MnFe5Co2 (I4/mmm); WC; total magnetic moment per atom 2.08 μ_B/atom
hexagonal PtNi7 (P-6m2, #187), +1.5% [11-20] uniaxial strain, lateral dimensions fixed; DFT (PBEsol); total magnetic moment per atom 0.61 μ_B/atom
cubic MnPtNiGa (F-43m, #216), at 4 gigapascals; DFT (PBEsol); total magnetic moment per atom 1.02 μ_B/atom
cubic Ba4Fe (Pm-3m, #221); HSE06 hybrid DFT; total magnetic moment per atom 0.50 μ_B/atom
monoclinic RbCrS2 (C2/c, #15); DFT (PBEsol); total magnetic moment per atom 0.00 μ_B/atom
Pd6MnNiS8 (P2/m), +1% uniaxial strain along [100], other dimensions held; r2SCAN meta-GGA; total magnetic moment per atom 0.25 μ_B/atom
tetragonal Mn8Co10NiPd (I4/mmm, #139), at 7.5 gigapascals; DFT (PBEsol); total magnetic moment per atom 1.65 μ_B/atom
tetragonal GdAgSe2 (I4_1md, #109); DFT (PBEsol); total magnetic moment per atom 1.75 μ_B/atom
UIr2 (Fd-3m); HSE06 hybrid DFT; total magnetic moment per atom 0.58 μ_B/atom
orthorhombic ScNiNO (Pmmm, #47); HSE06 hybrid DFT; total magnetic moment per atom 0.00 μ_B/atom
Sr2CoAl2O6 (C2/m); HSE06 hybrid DFT; total magnetic moment per atom 0.27 μ_B/atom
Mn3Fe2Pd (P3m1); revTPSS (remark: not the ground state); total magnetic moment per atom 2.80 μ_B/atom
hexagonal TiMo2TaO8 (P-6m2, #187); rev-vdW-DF2; total magnetic moment per atom 0.05 μ_B/atom
trigonal Co7Au2 (P-31m, #162); DFT-LDA; total magnetic moment per atom 1.25 μ_B/atom
tetragonal Ni9PdSn2 (P4/mmm, #123); DFT (PBEsol); total magnetic moment per atom 0.16 μ_B/atom
tetragonal MnFe2Pt2Ni5 (P4mm, #99), -2.4% uniaxial deformation along [001]; DFT (PBEsol); total magnetic moment per atom 1.21 μ_B/atom
NiGaO3 (P63/mmc), on the lattice of MnGaO3; HSE06 hybrid DFT; total magnetic moment per atom 0.20 μ_B/atom
Ni3Pt4Cu (P4/mmm), +3% uniaxial strain along [001]; r2SCAN meta-GGA; total magnetic moment per atom 0.51 μ_B/atom
trigonal CeZrSbO6 (P312, #149); PBEsol+SOC; total magnetic moment per atom 0.09 μ_B/atom
inverse Heusler Mn2CuSi; DFT (PBEsol) (remark: doubtful); total magnetic moment per atom 0.25 μ_B/atom
orthorhombic Fe2Rh5Si (Pbam, #55); HSE06 hybrid DFT; total magnetic moment per atom 1.31 μ_B/atom
cubic MnAl (Pm-3m, #221), (001) plane strained biaxially by +2.4%, remaining dimensions unchanged; r2SCAN meta-GGA; total magnetic moment per atom 1.66 μ_B/atom
orthorhombic CuGeO3 (Pmma); rev-vdW-DF2; total magnetic moment per atom 0.19 μ_B/atom
orthorhombic Cu2CrSe4 (Aem2, #39); DFT-LDA; total magnetic moment per atom 0.13 μ_B/atom